| Compound | Space group | System | Method | Result |
|---|---|---|---|---|
| PtSn4 | Ccce | - | rev-vdW-DF2 | DOS near EF (about ±0.2 eV) 0.314 states/eV per atom |
| Ni2Co3Ru5 | Amm2 | 40% unlike-species pairs, Amm2 ordering | PBEsol | DOS near EF (about ±0.2 eV) 1.353 states/eV per atom; spin polarization near EF -20.37 %; maximum site-projected spin moment 1.155 μB; total energy with respect to the Amm2 configuration with 60% unlike-atom pairs 6.006 meV/atom |